Calculated properties

According to r2SCAN+rVV10, Sc3Bi2Se (P63/mmc) has a D$_{calc}$ of 6.99 g/cm3, an energy relative to competing phases of 53 meV/atom, an atomization energy per atom of 4.55 eV atom⁻¹ and a density of states at the Fermi level of 0.40 per eV per atom.
At the r²SCAN level, the (114) surface of Ti5Al11 (P4mm) (remark: on the second side of (114), next to Al and Ti) shows a r²SCAN barrier height ΔE‡ for dissociating adsorbed N$_{2}$ of 0.39 eV, an adsorption energy ΔE$_{ads}$ of N$_{2}$ dissociated into neighboring fragments, calculated with r2SCAN of -3.81 eV and an E$_{TS}$(N$_{2}$ dissociation, r²SCAN) of -1.230 eV.
According to r²SCAN, Gd$_{2}$Ni$_{2}$In (Cmmm) has a maximum local moment m$_{max}$ of 7.09 Bohr magnetons, a magnetization of 0.00 T, an abs(P(E$_{F}$)) of 0.00 % and a FM stabilisation energy against the most favourable competing order of -6 meV per magnetic atom.
At the r²SCAN level, the (20-21) surface of Mg2In (P-62m) shows a surface energy per unit area of 0.7 J m-2.
At the DD-r2SCANH with spin-orbit coupling level, Ba3Mo2O9 (R-3c) shows a DD-r2SCANH minimum direct gap minus fundamental gap of 0.05 eV.
At the r²SCAN level, the (121) surface of FeNi4 (I4/m) (remark: on (121), next to Fe and Ni) shows an adsorption energy ΔE$_{ads}$ of H$_{2}$O dissociated into neighboring fragments, calculated with r2SCAN of -1.06 eV.
At the r2SCAN+U level, BaTb2NiO5 (Immm) shows an E$_{form}$ of -3.1 eV atom⁻¹.
According to a learned potential (on structures that it relaxed and DFT didn't), FeTiO$_{3}$ (R3c) (ion: Cu, by: interstitial, directions: 1) has a MLIP migration barrier of interstitial Cu along the lowest-energy path of 1.067 eV.
At the DD-r2SCANH with spin-orbit coupling level, Li$_{3}$LuCl$_{6}$ (C2) shows a theoretical bandgap of 8.7 eV.
According to r2SCAN+rVV10, Sc$_{6}$Te$_{2}$Se (C2/m) has an incompressibility of 76 GPa.
According to HSEsol, Mg$_{8}$Sn$_{8}$Sb$_{15}$O (C2) has a theoretical bandgap of 0.0 eV.
According to r2SCANh, Ca8Mg8ZrO4(AsO4)7F8 (C2) has a theoretical bandgap of 1.8 eV.